Li2Ba2AsBi [No. 40] | TPSS (remark: doubtful: it includes the strain energy of another functional's geometry) | energy relative to the P-6m2 order -2.440 meV/atom